Calculated properties

compound; space group; method; remark; ΔH_f [eV atom⁻¹]
ordered Mg0.25Cd0.75S0.5Se0.5; R-3m, no. 166; SOGGA; -; -0.7
CoNiCu4; P4/mmm; MACE-MPA-0 (machine-learned potential); -; 0.1
Ga3P2As; Imm2, no. 44; LDA; -; -0.4
Al2B; P-3m1, no. 164; SevenNet-0 (machine-learned potential); -; 0.1
CsRbSr2Bi2; P4mm; HSE06; -; -0.8
VRu3; P63/mmc; HSE06; doubtful: it includes the strain energy of another functional's geometry; -0.1
BaSrCa2Cu; P4/mmm; PET-OMat-S (machine-learned potential); -; 0.0
Rb2CaThTe4; P2/m, no. 10; PBEsol; -; -1.3
ordered SnS1.25Se0.75; P3m1, no. 156; LDA; -; -0.5
VIrGe; F-43m; r2SCAN; -; -0.6
ordered Ga0.4Al0.6P; I-4m2, no. 119; PBEsol; -; -0.5
PbCd5Te2S4; P1, no. 1; PBEsol; -; -0.5